Simulation summary

Formula; Symmetry; Case; Theory; Remark; Result
freestanding ZrO₂ membrane with (111) faces and 5 cation layers, derived from the monoclinic P21/c polymorph; -; O → 2 F substitution, 4 per 49 Å² on each side; r2SCAN+rVV10; not checked against measurements; "surface stress along the 7.33 Å cell edge (tensile positive) -0.09 N/m; in-plane surface stress normal to the 7.33 Å lattice vector (positive = tensile) 1.67 N/m; magnitude of the surface stress f_xy (x along the 7.33 Å cell edge) 0.83 N/m"
reaction 5/2 [Al(N(CH3)2)3]2(g) + TiI4(g) → TiAl(s) + 4 Al(N(CH3)2)2I(g) + 7/2 HN(CH3)2(g) + 7/2 CH3NCH2(g); -; -; rev-vdW-DF2; this method missed its lab check, putting depositions too far uphill; "electronic contribution to the reaction energy 10.23 eV; Gibbs reaction energy at 200 °C, all gases at 1 bar each 3.21 eV; Gibbs reaction energy at 300 °C, all gases at 1 bar each 1.85 eV; Gibbs reaction energy at 400 °C, all gases at 1 bar each 0.50 eV"
melt-quenched amorphous InGaZnO₄ (quench rate 270 K/ps); -; "O atom (bonded to 2 In and 2 Zn; 3.59 Å from the defect) at an O vacancy holding one H (charge -1; as H on metal; the missing O was bonded to 1 In, 1 Ga and 1 Zn; nearest metals Zn at 1.6 Å, In at 2.0 Å, Ga at 2.5 Å, Zn at 3.1 Å and Zn at 3.5 Å)"; r²SCAN; "not checked against measurements; a learned potential made the glass; it may ionize in a larger cell; metals trap two of the electrons, and in HSE06 such forms are almost never as stable as charge +1; includes a lasting rearrangement of the glass; without the cell's charged background, about 0.2 eV higher per unit of positive charge; with the core hole its sign may differ"; "initial-state O 1s core-level binding energy shift relative to the O average in the defect-free film -0.08 eV; initial-state contribution to the O 1s binding energy shift, referenced to the same atom with no defect present -0.01 eV"
cubic CoSi₂; Fm3̄m; vacancy-mediated Ag diffusion, Co-site substitutional–vacancy pair, vacancy also on the Co site; PBEsol on r2SCAN geometries; not checked against measurements; solute–vacancy binding energy (positive = attractive) 0.00 eV
CH₂CHCCH₂ on Ru(101̄5); -; -; optB88-vdW//rev-vdW-DF2; the same calculation in rev-vdW-DF2 missed its lab check; formation energy (reference species: CH₄(g), H₂(g)) 2.68 eV
EtSH adsorbed on amorphous Si3N4 with 4.3 NH2 and 4.3 NH per nm²; -; undissociated, 0.86 molecules/nm²; RPA+rSE@PBEsol//r2SCAN+rVV10; "not checked against measurements; one small patch, and a learned potential made the glass; the surface is metastable, as it has a lower form"; binding energy to the surface (negative if bound) -0.59 eV
single Ru adatom on Si(100)-(2×1), with one NH2 and one H on each dimer, and every NH2 on the same side of the row; -; not restricted to non-reactive adsorption; r2SCAN+rVV10; "this method missed its lab check; may include a change of the surface itself; an atom lies within the surface; it reacts with the surface, and a lower structure may well be missing"; energy released on adsorbing a free atom from vacuum (positive if exothermic) 5.02 eV
a-SiN:H with 20 at.% H (Si₄₄N₆₂H₂₆ model); -; one Ne atom, min.-energy site, 1 cell, d(center–nearest atom) = 2.27 Å in pristine glass, min. contact d(Ne···H) = 2.31 Å; PBE0-D3(BJ) on r2SCAN+rVV10 geometries; "not checked against measurements; the glass is a bond-switching model"; solution energy (relative to the free gas, negative if bound) 0.03 eV
gas-phase conversion of MoO₂I₂ to MoO₂(SiH₃)I via silylation by Si₂H₆ with release of SiH₃I; -; -; ωB97M-V//ωB97X-D3(BJ); "not checked against measurements; a species has a lower, rearranged form"; "reaction enthalpy ΔH_r (298 K) 28.1 kJ mol⁻¹; Gibbs free energy change for the reaction at 100 °C and 1 bar 22.1 kJ mol⁻¹; Gibbs free energy change for the reaction at 200 °C and 1 bar 20.7 kJ mol⁻¹; Gibbs free energy change for the reaction at 300 °C and 1 bar 19.2 kJ mol⁻¹; Gibbs free energy change for the reaction at 400 °C and 1 bar 17.8 kJ mol⁻¹"
otherwise clean (101̄0) surface of wurtzite ZnO at an adsorbed hydrogen coverage of 11.9 atoms nm⁻²; -; lateral cell area of 1.34 nm²; HSE06//r2SCAN+rVV10; -; "highest occupied state of the slab's upper half relative to the vacuum level -7.46 eV; LUMO energy of the top half of the slab with respect to the vacuum level -3.73 eV"
cleavage of chlorine from surface-bound WCl₄, with WCl₃ and Cl both staying adsorbed, on tetragonal WSi₂(112) terminated by silicon; -; -; harmonic transition-state theory on r2SCAN+rVV10//rev-vdW-DF2; "the same calculation in rev-vdW-DF2 missed its lab check on barriers; no saddle, as the path falls straight to the products; a reactant or product has no intact minimum"; log10 of the reverse rate constant in s⁻¹ at 300 °C, per site at unit coverages -7.2
cubic Mo; Im3̄m; shear plane (112), shear direction [111̄], remaining stresses zero; r²SCAN; -; "deformation energy (21% strain in shear) 229.6 meV per atom; deformation energy (24.5% strain in shear) 292.7 meV per atom"
trigonal Ti₃O; P3̄1c; r2SCAN lattice parameters and atomic positions; LAK; -; "product of bulk resistivity and electron mean free path for current along a, with constant mean free path 49.8 ×10⁻¹⁶ Ω m²; ρ₀λ product along c (constant mean free path approximation) 22.9 ×10⁻¹⁶ Ω m²; ratio λ/⟨σ⟩ of mean free path to direction-averaged conductivity (constant λ) 35.8 ×10⁻¹⁶ Ω m²"
gas-phase dissociative ionization e⁻ + Ru(dmbd)(CO)3 → Ru(CO)3⁺ + dmbd + 2 e⁻; -; dmbd: 2,3-dimethylbutadiene; PBE0-D3(BJ)//ωB97X-D3(BJ); not checked against measurements; 0 K thermochemical threshold energy 10.33 eV
adsorbed SiH₃ on the NH-terminated TiN(111) surface, with NH groups occupying all of the next N positions; -; undissociated, 1.08 molecules/nm²; r2SCAN+rVV10; an idealized termination; "shortest Si(adsorbate)-N(surface) bond length 1.74 Å; maximum change in Si–H bond length upon adsorption 0.013 Å"
reaction CuCl(OH₂)(g) → CuCl(g) + H₂O(g); -; -; ωB97M-V//ωB97X-D3(BJ); not checked against measurements; BDE at 0 K 1.15 eV